At the DFT-r2SCAN level, the La-Mn-Ir compound La<sub>2</sub>MnIr<sub>2</sub> [Immm, #71] shows a 5d orbital population per La atom (occupied states) of 2.3, a DOS-weighted average of E − E<sub>F</sub> over occupied La 5d states of -2.56 eV, a 4f orbital population per La atom (occupied states) of 0.2, a DOS-weighted average of E − E<sub>F</sub> over occupied La 4f states of -2.04 eV, a 3d orbital population per Mn atom (occupied states) of 5.5 and a DOS-weighted average of E − E<sub>F</sub> over occupied Mn 3d states of -3.08 eV.